Calculated properties

1. GaSc3Y2N6 (Cm): rev-vdW-DF2 electron effective mass 0.27 m_e
2. SnGeS3Se (P1), +3% biaxial strain in the (001) plane: optB86b-vdW electron effective mass 0.36 m_e
3. Ga3InSc2N6 (Pm), +1.5% biaxial strain in the (010) plane: PBEsol (remark: doubtful: the gap is so narrow that the bands may be inverted) electron effective mass 0.22 m_e
4. ScGa2AlO6 (R3), +1.2% shear strain between [11-20] and [1-100]: revPBE electron effective mass 0.37 m_e